First-principles data

Compound; Symmetry; Functional; Remark; E_f [eV per atom]
ordered Nb0.5Ta0.5; Cmmm; mBEEF; -; 0.00
VNb3O8; Pmmm; PBEsol; doubtful; -2.61
BaNiCu2; R-3m; HSE06; -; 0.03
Ru2MnMg; R-3m; MS-B86bl; doubtful: it includes the strain energy of another functional's geometry; 0.10